Computed values

Hf₃NbCN₂ in Imm2 was studied in DFT (PBEsol), where its cell volume per atom equals 13.0 Å³/atom.
B substituting for C (site 2 of 2) in Y2C2Se in P-1 (1 in 12) was studied in MACE-MPA-0 (machine-learned potential), where its energy of substitution equals 0.47 eV.
An iron-on-scandium substitution (site 3 of 3) in B-type Sc₂O₃ in C2/m (1 in every 12 substituted) was studied in TM, where its total magnetization of the cell equals 5 Bohr magnetons and its largest on-site spin moment equals 3.986 Bohr magnetons.
The neutral nitrogen vacancy (site 2 of 2) in Hf₈Ga₂C₃N₃ in P3̄m1 (48-atom host supercell) was studied in HSE06 hybrid DFT, where its density of states N(E) averaged over approximately EF ± 0.4 eV equals 0.237 states/eV per atom.